{"formula": "MnFe2Si3", "sg": "Cmmm", "xc": "HSE03", "average DOS within approximately ±0.2 eV of the Fermi level [states/eV per atom]": 0.382, "spin polarisation near the Fermi level [%]": 5.56, "largest local magnetic moment (spin contribution) [Bohr magnetons]": 3.120}
{"formula": "rhombohedral Pb3S4Sn", "sg": "R-3m", "case": "pressure: 4 GPa", "xc": "DFT (LDA)", "remark": "doubtful: the k-points may have missed a band edge, or a crossing of bands", "calculated direct band gap [eV]": 0.429}
{"formula": "rhombohedral AsCa2Rh3", "sg": "R-3m", "xc": "DFT (r2SCAN)", "average volume per atom [Å3/atom]": 17}
{"formula": "tetragonal Mg5PdZn", "sg": "P4/mmm", "xc": "rev-vdW-DF2", "average volume per atom [Å3/atom]": 21}